Computed values

DFT (r2SCAN) run on Rh6Pb2B [Fm-3m] finished: density ρ = 12.90 g/cm^3, energy above the lowest-energy combination of other phases = 2 meV per atom, cohesion energy = 5.14 eV/atom, DOS at EF = 0.50 per eV per atom
r2SCAN+rVV10 run on Th3B2N3 [Cmmm] finished: density ρ = 10.97 g/cm^3